First-principles data

Within HSE06+BSE, tetragonal CaWO$_{4}$ (I4$_{1}$/a) is found to have a binding energy of the lowest Q = 0 exciton of 1.438 eV, a first bright exciton energy E$_{X}$ of 4.026 eV and a n(589 nm) with excitonic effects of 2.083. Experimentally, it has a refractive index of 1.92 (tetragonal, anisotropic).
orthorhombic WPt$_{2}$ (Immm) ((001)-plane biaxial strain: +3%) was studied in OFR2, where its average volume per atom equals 15.7 Å³/atom.